## trigonal magnesium beryllium arsenide MgBe$_2$As$_2$ [P-3m1]
r2SCAN results
volume: 16 Å^3/atom

## monoclinic ordered NiGe$_{0.5}$Si$_{0.5}$ [P2$_1$]
PBE results
volume: 12 Å^3/atom

## Ga4Sb3P [P-43m]
PET-MAD-S 1.6 (machine-learned potential) results
volume: 27 Å^3/atom

## tetragonal CsNaPdI$_2$Br$_4$ [I-4m2]
rev-vdW-DF2 results
volume: 34 Å^3/atom

## monoclinic Hf$_5$ZrC$_3$N$_3$ [Cm]
LDA results
volume: 12 Å^3/atom

## orthorhombic Ta$_2$V$_2$CN$_3$ [Fmm2]
PBEsol results
volume: 10 Å^3/atom

## tetragonal Ba$_4$Zr$_2$SnPbO$_{12}$ [I4/mmm]
SevenNet-0 (machine-learned potential) results
volume: 15 Å^3/atom

## MgCdZn2Te4 [Pmm2]
PET-MAD-S 1.6 (machine-learned potential) results
volume: 31 Å^3/atom

## monoclinic ordered InAs$_{0.6}$Sb$_{0.4}$ [Cm]
MACE-MPA-0 (machine-learned potential) results
volume: 32 Å^3/atom

## rhombohedral tin zirconium titanium oxide Sn$_2$ZrTiO$_6$ [R3m]
r2SCAN+rVV10 results
volume: 13 Å^3/atom

## monoclinic GaAl$_3$Sb$_2$As$_2$ [Pm]
r2SCAN results
volume: 26 Å^3/atom

## HfSn3O8 [P-42m]
PBE results
volume: 12 Å^3/atom